## GeSnO4 (Cmmm), (010) surface, 9.8 Å film
SevenNet-l3i5 (machine-learned potential) results
specific surface energy: 1.00 J m⁻²

## (11-20)-oriented AlBN2 surface (No. 156), 5.7 Å film
r2SCAN meta-GGA results
remark: doubtful: it includes the strain energy of another functional's geometry
specific surface energy: 0.76 J m⁻²

## (11-20)-oriented MgCdTe2 surface (No. 156), 4.6 Å film
MACE-MPA-0+D3(BJ) (machine-learned potential) results
specific surface energy: 0.36 J m⁻²

## InAl2Sb3 (P3m1), (11-20) surface, 9.0 Å film
DFT (PBE) results
specific surface energy: 0.44 J m⁻²

## CoCu2 (I4/mmm), (001) surface, 22.5 Å film
MEAM (force field) results
specific surface energy: 1.39 J m⁻²

## Mg3H2Cl4 (I4/mmm), (100) surface, 14.6 Å film
PET-OMat-S (machine-learned potential) results
specific surface energy: 0.12 J m⁻²

## (110)-oriented Ir2MgSi surface (No. 225), 8.4 Å film
r2SCAN meta-GGA results
specific surface energy: 1.51 J m⁻²

## (11-20)-oriented Cd2MgPAs surface (No. 156), 4.2 Å film
DFT (PBEsol) results
specific surface energy: 0.60 J m⁻²